{"formula": "InAl3P2As2", "sg": "Amm2, no. 38", "case": "uniaxially strained by +1.2% along [100]", "xc": "GFN1-xTB (tight binding)", "atomic volume [Å^3/atom]": 22.7}
{"formula": "TiTaN", "sg": "P4/mmm, no. 123", "xc": "RPA@r2SCAN", "E_f [eV atom⁻¹]": -1.10}
{"formula": "MgHg3ZnTe5", "sg": "R3m", "case": "+2.4% uniaxial strain along [11-20]", "xc": "mTASK", "calculated VBM–CBM gap [eV]": 0.37}
{"formula": "SiGe", "sg": "I212121", "xc": "r2SCAN meta-GGA", "lattice parameter a [Å]": 5.549, "lattice parameter b [Å]": 5.549, "c-axis lattice parameter [Å]": 11.10, "density [g/cm^3]": 3.915, "average nearest-neighbor distance [Å]": 2.383}
{"formula": "Hf3ZrC2N2", "sg": "Cmmm, no. 65", "xc": "HSE06 hybrid DFT", "calculated VBM–CBM gap [eV]": 0.00}
{"formula": "Zr2PtNiGe2", "sg": "P-4m2, no. 115", "xc": "r2SCAN meta-GGA", "atomic volume [Å^3/atom]": 18.2}
{"formula": "Y6O", "sg": "P-31m, no. 162", "xc": "DFT-LDA", "D(E) averaged from about 0.2 eV below to about 0.2 eV above E_F [states/eV per atom]": 1.458}
{"formula": "SnCdTe2", "sg": "P3m1", "case": "+1.5% biaxial strain in the (0001) plane", "xc": "rVV10", "atomic volume [Å^3/atom]": 38.6}
{"formula": "K2HSBr", "sg": "P21/m, no. 11", "xc": "DFT (PBEsol)", "directionally averaged hole effective mass (harmonic mean) [m_e]": 1.697, "G_Hill [GPa]": 6.31, "Young's modulus (Voigt–Reuss–Hill average) [GPa]": 16.61, "VRH Poisson's ratio": 0.317, "longitudinal acoustic velocity (polycrystalline average) [km s⁻¹]": 3.189}
{"formula": "CdAg2TiS4", "sg": "I-4", "xc": "r2SCAN+rVV10", "atomic volume [Å^3/atom]": 23.0}
{"formula": "MgZn3STe3", "sg": "R3m, no. 160", "xc": "DFT (PBEsol)", "directionally averaged hole effective mass (harmonic mean) [m_e]": 0.248, "G_Hill [GPa]": 21.19, "Young's modulus (Voigt–Reuss–Hill average) [GPa]": 55.73, "elastic stiffness constant C11 [GPa]": 80.21, "elastic stiffness constant C12 [GPa]": 32.16}
{"formula": "SrMgNBr", "sg": "R-3m", "xc": "PET-MAD-S 1.6+D3(BJ) (machine-learned potential)", "bulk modulus K [GPa]": 63}